Computed values

Q: What does r²SCAN give for BaRu2P2 [I4/mmm]?
A: The ⟨V_Bader⟩(Ba) is 25.9 Å³, the ⟨V_Bader⟩(Ru) is 17.1 Å³ and the ⟨V_Bader⟩(P) is 19.8 Å³.

Q: What does r²SCAN+rVV10 give for Na3ThPa2Te6 [P-1]?
A: The unsigned on-site spin magnetic moment (Th, w/ SOC) is 0.35 μB, the unsigned on-site spin magnetic moment (Pa, w/ SOC) is 1.36 μB and the spin contribution to the total magnetic moment with SOC is 4.71 μB per formula unit.

Task: estimate the r²SCAN result for ZrPd4In3 [P4/mmm].
Answer: electric field gradient V_zz at Zr -1.18 ×10²¹ V/m², η of the EFG at Zr 0.00, magnitude of the Zr quadrupole coupling constant 5.00 MHz, position of the highest-frequency peak in the zirconium NQR spectrum 1.50 MHz, electric field gradient V_zz at Pd -1.66 ×10²¹ V/m² and η of the EFG at Pd 0.97

Task: estimate the r²SCAN result for CaCu2SiSe4 [I-42m].
Answer: ΔE_hull 64 meV per atom, cohesion energy 3.88 eV atom⁻¹ and theoretical density 4.60 g/cm³

Q: What does r²SCAN give for Ca2PtSi3 [Fmmm]?
A: The unscreened plasma energy of the conduction electrons is 3.21 eV, the minimum unscreened plasma energy over polarizations is 2.17 eV, the first (lowest) plasmon energy is 14.97 eV, the solar absorptivity of the opaque material is 56 %, the visible light transmittance of a 10 nm film is 34 % and the hyperbolic spectral bandwidth Δ(ħω) is 0.00 eV.

Q: What does r²SCAN+U+rVV10 give for KTlMnBr4 [P2_1/m]?
A: The electric field gradient V_zz at Mn is 1.39 ×10²¹ V/m², the η of the EFG at Mn is 0.46, the magnitude of the Mn quadrupole coupling constant is 11.1 MHz and the position of the highest-frequency peak in the manganese NQR spectrum is 3.21 MHz.

Q: What does r²SCAN give for Mo3CrB4 [Imm2]?
A: The shear modulus G is 214 GPa, the modulus of elasticity in tension is 516 GPa, the Poisson ratio (ν) is 0.21, the theoretical density is 8.02 g/cm³, the bulk modulus −V(∂P/∂V) is 293 GPa and the elastic anisotropy index Aᵁ is 0.06.

Q: What does r²SCAN give for Y6AtO12 [R-3]?
A: The ⟨V_Bader⟩(Y) is 12.6 Å³, the ⟨V_Bader⟩(At) is 13.3 Å³ and the ⟨V_Bader⟩(O) is 14.9 Å³.